{"compound": "Co2MgSi", "space_group": "Immm", "method": "DFT-PBEsol", "bulk modulus [GPa]": 183}
{"compound": "Ga4Al4N7P", "space_group": "Cm", "system": "neutral Al vacancy (site 2 of 4), 32-atom cell, from the pure elements", "method": "PBEsol+D3(BJ)", "remark": "doubtful: it includes the strain energy of another functional's geometry", "formation enthalpy [eV]": 3.13}
{"compound": "MoVS3Se", "system": "I on the S site (site 2 of 3) in a sheet, with 16.7% iodine", "method": "LDA+SOC", "density of states within about 0.4 eV of the Fermi energy [states/eV per atom]": 0.400}
{"compound": "Fe2ZnAl", "space_group": "I-4m2", "system": "(100)-oriented surface, 3.6-Å-thick slab", "method": "PBEsol+DMFT", "maximum long-time d-shell magnetic moment in the paramagnetic phase [μB]": 1.718, "maximum instantaneous local moment of a d shell [μB]": 2.286, "mass enhancement factor": 3.704}
{"compound": "SrPdF6", "space_group": "R-3m", "system": "(11-20)-oriented surface, 14.5-Å-thick slab", "method": "DFT-HSE06", "theoretical band gap [eV]": 4.13}
{"compound": "ZrCo2Ni4", "system": "film with its surfaces parallel to the (101) planes, film thickness ~11 Å, plane indexed on the ordered lattice", "method": "DFT-r2SCAN", "total magnetic moment per atom [μB/atom]": 0.72}
{"compound": "calcium metavanadate", "space_group": "C2/c", "system": "Ti on the vanadium site, 1-in-8 replacement", "method": "DFT-HSE06", "theoretical width of the largest electronic gap close to E_F [eV]": 2.595, "theoretical gap between the highest occupied and lowest unoccupied levels [eV]": 2.595, "total magnetization of the cell [μB]": 1, "largest on-site spin moment [μB]": 0.814}
{"compound": "NaIn2BiI6", "space_group": "R3", "method": "optB88-vdW", "theoretical width of the largest electronic gap close to E_F [eV]": 1.942, "theoretical gap between the highest occupied and lowest unoccupied levels [eV]": 1.942}
{"compound": "HfZrVS6", "space_group": "P312", "system": "atomically thin sheet, layer count 1", "method": "HSE06+D3(BJ)", "remark": "doubtful", "electron affinity (EA) [eV]": 5.96}
{"compound": "In4Ga2As3Sb3", "space_group": "P1", "system": "neutral In-on-As antisite (site 3 of 3), 36-atom cell", "method": "DFT-r2SCAN", "mean outward displacement of first-shell atoms from the defect site [angstrom]": 0.105, "largest displacement of a host atom [angstrom]": 0.216}
{"compound": "Ga7P3As4", "space_group": "Imm2", "system": "neutral As vacancy (site 4 of 4), 28-atom cell", "method": "DFT-r2SCAN", "mean outward displacement of first-shell atoms from the defect site [angstrom]": -0.186, "largest displacement of a host atom [angstrom]": 0.893}
{"compound": "Pb4SnSe2Te3", "space_group": "C2/m", "system": "(010)-oriented surface, 4.4-Å-thick slab", "method": "HISS", "electron affinity (EA) [eV]": 3.40}
{"compound": "ZrPtIn5", "space_group": "P4/mmm", "system": "neutral In vacancy (11-fold site), 28-atom cell", "method": "DFT-r2SCAN", "mean outward displacement of first-shell atoms from the defect site [angstrom]": -0.075, "largest displacement of a host atom [angstrom]": 0.363}
{"compound": "Zr3O2", "space_group": "R-3c", "system": "(10-11)-oriented surface, 13.8-Å-thick slab", "method": "SevenNet-l3i5 (machine-learned potential)", "surface energy per unit area [J/m²]": 0.66}
{"compound": "Ni3Au2CuSn6", "space_group": "P-31m", "method": "SevenNet-l3i5 (machine-learned potential)", "arithmetic mean of the Voigt and Reuss shear moduli [GPa]": 22.87, "Young's modulus E in the Hill approximation [GPa]": 63.23, "stiffness matrix element C11 [GPa]": 113.5, "stiffness matrix element C12 [GPa]": 82.81, "stiffness matrix element C13 [GPa]": 68.55, "stiffness matrix element C33 [GPa]": 142.8}
{"compound": "Bi3AsSe2", "space_group": "C2/c", "method": "PET-OMat-S (machine-learned potential)", "remark": "doubtful: it relaxed to a cell whose proportions differ from the given one's by over 8%", "average volume per atom [Å^3/atom]": 28.1}
{"compound": "Na2SnICl3", "space_group": "Amm2", "method": "DFT-PBEsol", "bulk modulus [GPa]": 17}
{"compound": "Ba2YS3", "space_group": "P-3m1", "method": "DFT-HSE06", "remark": "doubtful: it includes the strain energy of another functional's geometry", "ΔH_f [eV per atom]": -2.23}
{"compound": "CaNi2Ga", "space_group": "P63/mmc", "system": "(11-20)-oriented surface, 10.2-Å-thick slab", "method": "DFT-PBEsol", "WF [eV]": 3.93}
{"compound": "LiSn2BiSe4", "space_group": "P2/m", "system": "Hf on the Bi site, 1-in-4 replacement", "method": "r2SCAN+SOC", "remark": "doubtful: it includes the strain energy of another functional's geometry", "substitutional energy [eV]": -2.74}
{"compound": "CeIrIn5", "space_group": "P4/mmm", "system": "Sn on the In site (12-fold site), 1-in-20 replacement", "method": "DFT-PBEsol", "density of states within about 0.4 eV of the Fermi energy [states/eV per atom]": 1.103, "spin polarization near E_F [%]": 37.17, "total magnetization of the cell [μB]": 3.058, "largest on-site spin moment [μB]": 0.600}
{"compound": "ErPd3S4", "space_group": "Pm-3n", "method": "DFT-PBEsol", "density of states within about 0.4 eV of the Fermi energy [states/eV per atom]": 0.868, "spin polarization near E_F [%]": -74.46, "largest on-site spin moment [μB]": 2.508}
{"compound": "PtNiGe2", "space_group": "P21/m", "system": "(010)-oriented surface, 7.2-Å-thick slab", "method": "DFT-r2SCAN", "avg. NN distance r_NN [angstrom]": 2.363, "film thickness measured between the outermost atomic centers [angstrom]": 5.520, "shortest interatomic distance d_min [angstrom]": 2.302}
{"compound": "MoPt2Si3", "space_group": "Pmc21", "method": "r2SCAN+SOC", "density of states within about 0.4 eV of the Fermi energy [states/eV per atom]": 0.200}
{"compound": "Mo5S3Se7", "space_group": "Cm", "method": "r2SCAN+D3(BJ)", "theoretical band gap [eV]": 0.99}
{"compound": "D022 niobium trialuminide", "system": "Na on the Al site (site 2 of 2), with 2.08% sodium", "method": "DFT-r2SCAN", "length of lattice vector a [angstrom]": 3.837, "c [angstrom]": 8.635, "avg. dopant–NN distance (12 neighbors) [angstrom]": 2.865, "volume change per atom [%]": 0.823}
{"compound": "V4AgGaC2", "space_group": "P-6m2", "system": "(11-20)-oriented surface, 7.2-Å-thick slab", "method": "HSE12", "WF [eV]": 3.64}
{"compound": "ZrPdAg", "space_group": "P63/mmc", "system": "(10-10) surface, 12.3 Å film", "method": "rev-vdW-DF2", "WF [eV]": 3.61}
{"compound": "LaAu4Sb", "space_group": "F-43m", "method": "DFT-r2SCAN", "length of lattice vector a [angstrom]": 8.051}
{"compound": "Mg3PdAl3Ge2", "space_group": "P-62m", "system": "(10-10)-oriented surface, 11.7-Å-thick slab", "method": "DFT (LDA)", "theoretical band gap [eV]": 0.00}
{"compound": "Cs3TaO4", "space_group": "I-42m", "system": "(100)-oriented surface, 12.2-Å-thick slab", "method": "HSE12s", "theoretical E_g^dir [eV]": 4.248}
{"compound": "Sb4Te3", "space_group": "R-3m", "system": "Na on the Sb site (6-fold site), 1-in-16 replacement", "method": "DFT-HSE06", "theoretical gap between the highest occupied and lowest unoccupied levels [eV]": 0.000}